Computed values

CaOs2N4 (space group P-1) by the learned potential PET-MAD, at its own relaxed structure and not DFT's -> MLIP-relaxed volume 11.87 Å3/atom, ΔE_f (MLIP-only relaxation) -0.036 eV atom⁻¹, ΔE_hull from MLFF-only structural relaxation 255 meV/atom
Mn2MoO5 (space group I4_1/amd, #141) by a learned potential, which relaxed it where DFT didn't -> MLIP-relaxed volume 14.04 Å3/atom, ΔE_f (MLIP-only relaxation) -1.993 eV atom⁻¹, ΔE_hull from MLFF-only structural relaxation 114 meV/atom
NaCuTiF7 (space group C2/c, #15) by a learned potential, which relaxed it where DFT didn't -> MLIP-relaxed volume 14.75 Å3/atom, ΔE_f (MLIP-only relaxation) -2.909 eV atom⁻¹, ΔE_hull from MLFF-only structural relaxation 42 meV/atom
Fe5O2H2F8 (space group Cm, #8) by a learned potential, which relaxed it where DFT didn't -> MLIP-relaxed volume 10.94 Å3/atom, ΔE_f (MLIP-only relaxation) -2.103 eV atom⁻¹, ΔE_hull from MLFF-only structural relaxation 32 meV/atom
CuFeAsO5 (space group C2/c, #15) by a learned potential, which relaxed it where DFT didn't -> MLIP-relaxed volume 11.65 Å3/atom, ΔE_f (MLIP-only relaxation) -1.374 eV atom⁻¹, ΔE_hull from MLFF-only structural relaxation 44 meV/atom
NaPdIn (space group Cmcm) by a learned potential, which relaxed it where DFT didn't -> MLIP-relaxed volume 24.13 Å3/atom, ΔE_f (MLIP-only relaxation) -0.340 eV atom⁻¹, ΔE_hull from MLFF-only structural relaxation 88 meV/atom
KTlPb2S3 (space group P2_1/m, #11) by a learned potential, which relaxed it where DFT didn't -> MLIP-relaxed volume 29.35 Å3/atom, ΔE_f (MLIP-only relaxation) -0.611 eV atom⁻¹, ΔE_hull from MLFF-only structural relaxation 29 meV/atom
ScVFe4Si4 (space group Pmc21) by a learned potential, which relaxed it where DFT didn't -> MLIP-relaxed volume 12.41 Å3/atom, ΔE_f (MLIP-only relaxation) -0.457 eV atom⁻¹, ΔE_hull from MLFF-only structural relaxation 53 meV/atom
CuRhTeSe3 (space group P21) by the learned potential PET-MAD, at its own relaxed structure and not DFT's -> MLIP-relaxed volume 20.21 Å3/atom, ΔE_f (MLIP-only relaxation) -0.306 eV atom⁻¹, ΔE_hull from MLFF-only structural relaxation 37 meV/atom
Mn2TiO6 (space group P1, #1) by a learned potential, which relaxed it where DFT didn't -> MLIP-relaxed volume 9.67 Å3/atom, ΔE_f (MLIP-only relaxation) -2.271 eV atom⁻¹, ΔE_hull from MLFF-only structural relaxation 39 meV/atom
BaCdAs (space group C2/m, #12) by a learned potential, which relaxed it where DFT didn't -> MLIP-relaxed volume 34.22 Å3/atom, ΔE_f (MLIP-only relaxation) -0.750 eV atom⁻¹, ΔE_hull from MLFF-only structural relaxation 185 meV/atom
TbPd3Ge4 (space group R-3m, #166) by the learned potential PET-OMat, at its own relaxed structure and not DFT's -> MLIP-relaxed volume 18.64 Å3/atom, ΔE_f (MLIP-only relaxation) -0.427 eV atom⁻¹, ΔE_hull from MLFF-only structural relaxation 188 meV/atom
Fe3Hf2N4 (space group P3m1) by a learned potential, which relaxed it where DFT didn't -> MLIP-relaxed volume 11.56 Å3/atom, ΔE_f (MLIP-only relaxation) -0.791 eV atom⁻¹, ΔE_hull from MLFF-only structural relaxation 152 meV/atom
La7Pt4As6 (space group R3m, #160) by the learned potential PET-MAD, at its own relaxed structure and not DFT's -> MLIP-relaxed volume 25.78 Å3/atom, ΔE_f (MLIP-only relaxation) -1.545 eV atom⁻¹, ΔE_hull from MLFF-only structural relaxation 33 meV/atom
CuMnPO5 (space group C2/c) by a learned potential, which relaxed it where DFT didn't -> MLIP-relaxed volume 10.71 Å3/atom, ΔE_f (MLIP-only relaxation) -1.977 eV atom⁻¹, ΔE_hull from MLFF-only structural relaxation 25 meV/atom